Calculated properties

PET-OMat-S+D3(BJ) (machine-learned potential) predicts that InGa5Se6 (Cm) has a bulk modulus of 30 GPa. GGA-PBEsol predicts that diamond-cubic Ge (Fd-3m) has a bulk modulus of 68 GPa. In the lab, it shows a bulk modulus of 75 GPa (diamond, single crystal, adiabatic). GGA-PBEsol gives ordered Sc0.5In0.5N (No. 156) a bulk modulus of 140 GPa. PET-OMAD-S (machine-learned potential) gives VNb4TaN6 (No. 38) a bulk modulus of 300 GPa. GGA-PBEsol predicts that Cd2Mg2SeS3 (No. 8) has a bulk modulus of 57 GPa. GGA-PBEsol gives KNaTaNbO6 (Pmmm) a bulk modulus of 199 GPa. PET-OMat-S+D3(BJ) (machine-learned potential) gives Ga5Al3Te2Se3S3 (No. 156) a bulk modulus of 31 GPa. SevenNet-0 (machine-learned potential) gives InAlSc4YN7 (No. 8) a bulk modulus of 192 GPa.